AgTiF6 (P-1, No. 2) by HSE -> calculated band gap 3.05 eV
AgZnGaS3 (P21, No. 4), (101) surface plane by r2SCAN+rVV10 -> surface energy 0.48 J/m2
chalcopyrite LiInSe2 (I-42d, No. 122) by r²SCAN -> calculated Kane energy of the transition across the least direct gap 2.79 eV
Bi2Te (P-3m1) by LDA -> net moment 0.00 μB/atom
UHf3N4 (R-3m) by r²SCAN -> ratio of the second-greatest to the greatest of the three principal plasma energies 0.93, share of sunlight that a flat surface absorbs 31 %, transmittance of daylight through a film 10 nm thick 42 %, plasmonic quality −ε1/ε2 at 633 nm 0.93, reflectance at 633 nm 67 %, contrast of the reflectance between polarisations at 633 nm 6 points
La4GaTe3 (P2/c, No. 13), (121) surface plane by r²SCAN -> surface energy 0.54 J/m2
Ag2HgGeSeS3 (Pmn21, No. 31), bands: hse06, direction: fastest, kelvin: 300, field: 100, length: 50 by ensemble Monte Carlo (on r2SCAN's valleys corrected by HSE06) -> maximum drift velocity of electrons 1.55 10⁷ cm/s, field at which electrons reach 90% of their maximum velocity 24 kV/cm, field at the electrons' peak velocity 32 kV/cm, fall of the electrons' velocity between the field of its maximum and twice that field 28 %, drift velocity of electrons at 100 kV/cm 0.86 10⁷ cm/s, mean energy of electrons at 100 kV/cm 0.906 eV
antipovite (Cu5O2(PO4)2) by r2SCAN+U -> density 4.76 g/cm³, energy above competing phases 10 meV/atom
Fe4RhGe (P4/mmm), (001) surface by r²SCAN -> surface energy 1.29 J/m2
struvite-type TlMgPO4·6H2O by an optimally tuned hybrid (PBE-based) -> tuned share of exact exchange at short range 33.1 %, spread of the Wannier function that it's tuned on 2.77 Å²
ZrV2O6 (Cm, No. 8) by HSE06, on the structure from r2SCAN+U, of the electrons alone, at long wavelengths -> birefringence 0.151, refractive index 2.294
ScTi (P-6m2, No. 187) by r²SCAN -> bulk modulus 71 GPa
SrGa4Se7 (Pmn21, No. 31) by HSE06 with spin-orbit coupling where it matters, at 300 K -> density-of-states mass of the electrons in HSE06 0.25 mₑ
LiCu5I6 (C2, No. 5) by HSE -> calculated least direct gap 3.01 eV, calculated band gap with spin-orbit coupling 2.78 eV
Tc8Rh (I4/mmm, No. 139) by r²SCAN -> energy of formation 0.03 eV/atom
Rb3ThF7 (Cm, No. 8) by r²SCAN -> volume 22.1 Å³/atom